| Compound | Case | Theory | Remark | Result |
|---|---|---|---|---|
| near-interface V_O–H defect in the o-Hf0.5Zr0.5O2(100)/a-Al2O3 stack | 0.7 Å into the amorphous Al2O3 from interface 1 | HSE06 | one site in one model; a lower structure may be missing; the passivant doesn't stay bonded at the defect; its depth differs with its charge; not checked against measurements | energy of the passivation reaction with H2 molecules (negative if exothermic), Fermi energy at mid-gap of o-phase Hf0.5Zr0.5O2 0.08 eV |
| W on Ga's site with added H near the interface of amorphous HfO2 on amorphous InGaZnO4 | 1.4 Å into the amorphous InGaZnO4 from interface 1 | r2SCAN | one site in one model; includes a wider rearrangement of the stack; an unsure charge correction; not checked against measurements | DFT reaction energy of passivation against H2 molecules, E_F at mid-gap in amorphous InGaZnO4 (negative values exothermic) -1.72 eV |
| V_O–2H complex near the o-Hf0.5Zr0.5O2(100)/a-SiO2 interface | 0.6 Å into the amorphous SiO2 from interface 1 | HSE06 | one site in one model; includes a wider rearrangement of the stack; the passivant doesn't stay bonded at the defect; not checked against measurements | energy of the passivation reaction with H2 molecules (negative if exothermic), Fermi energy at mid-gap of o-phase Hf0.5Zr0.5O2 -0.45 eV |
| B_C–H complex near the interface between SiO2 and the polar faces of 4H-SiC | 1.3 Å into the 4H-SiC from interface 1, the Si face, (0001), of 4H-SiC against SiO2 | HISS | one site in one model; its depth differs with its charge; not checked against measurements | defect passivation energy (products minus reactants) for a molecular H2 reservoir, with E_F midway between the VBM and CBM of 4H-SiC -0.21 eV |